First-principles data

With r²SCAN+rVV10, we obtain for tetragonal (P42/nmc) Hf0.5Zr0.5O2 with Y on 6.25% of the cation sites and compensating vacancies on 1.56% of the O sites (clamped to the polar phase's (111) plane at -3% biaxial strain, in its own lowest orientation, one quasi-random Hf15Zr15Y2O63 cell) (remark: the tetragonal cell is distorted, and is tetragonal only on average) an average QTAIM atomic charge of Y of 2.26 e, an average QTAIM atomic charge of Hf of 2.72 e, an average QTAIM atomic charge of Zr of 2.68 e and an average QTAIM atomic charge of O of -1.36 e.
Calculations on Y-doped antipolar orthorhombic Pbca ZrO$_2$ with 6.25% Y on the cation sites and 1.56% charge-compensating O vacancies on the O sites (clamped to the polar phase's (001) plane at +2% biaxial strain, in its own lowest orientation, one quasi-random Zr30Y2O63 cell) with r²SCAN+rVV10 yield an average QTAIM atomic charge of Y of 2.24 e, an average QTAIM atomic charge of Zr of 2.69 e and an average QTAIM atomic charge of O of -1.35 e.